DFT results

phoenicochroite (CrPb2O5), neutral interstitial Pb (Pb_i), relative to the pure elements, supercell of 32 atoms
functional: r2SCAN
defect formation energy: 2.2 eV

ZnS (space group #8), neutral missing S atom (v_S) (site 3 of 5), sulfur-rich, 30 atoms/cell
functional: r2SCAN
remark: doubtful: it includes the strain energy of another functional's geometry
defect formation energy: 3.9 eV

Mo3WS5Se3 (space group P3m1), neutral W-on-Mo antisite (site 3 of 3), 36-atom cell, from the pure elements
functional: LDA
remark: doubtful: it includes the strain energy of another functional's geometry
defect formation energy: 0.3 eV

Si2C3 (space group #119), neutral missing C atom (v_C) (site 4 of 4), carbon-rich, 50 atoms/cell
functional: PBEsol
defect formation energy: 3.2 eV